DFT results

DFT (PBEsol) predicts that HfVTi2O8 (space group Cmm2, no. 35) (ε_biax = -1% in the (100) plane) has an a-axis lattice constant of 6.556 Å, a unit cell dimension b of 6.527 Å, a c-axis lattice parameter of 5.951 Å, a mass density of 5.910 g/cm3, an average nearest-neighbor distance ⟨dNN⟩ of 1.938 Å and a shortest Hf–neighbor distance in the first coordination shell of 2.052 Å.
DFT (PBE) gives AlTaO4 (space group Cmmm, no. 65) (remark: doubtful) a static k value of 50.6.
HSE06 hybrid DFT gives a two-dimensional (2D) nanosheet of TlGaSSe (remark: doubtful) an ionization potential (IP) of 7.15 eV.
MS2 gives GaNbO4 (space group Cmmm, no. 65) a calculated Eg (direct) of 1.862 eV.